First-principles data

PET-OMAD-S (machine-learned potential) predicts that YTlS<sub>2</sub> (space group R-3m) has an elastic stiffness constant C<sub>44</sub> of 28.25 GPa, a Poisson's ratio from the Hill-averaged bulk and shear moduli of 0.267, a polycrystalline longitudinal sound velocity of 3.830 km s⁻¹, a S-wave velocity of the polycrystalline material of 2.160 km s⁻¹ and a Θ<sub>D</sub> (elastic) of 244.6 K.

PET-OMAD-S (machine-learned potential) gives SrI2 (space group Fm-3m) a min. optical phonon freq. at Γ (imag. as negative) of 80.09 cm-1.